r2SCAN run on Sc-V-Fe compound Sc2VFe3 (P6_3/mmc), (10-11) slab finished: WF = 3.19 eV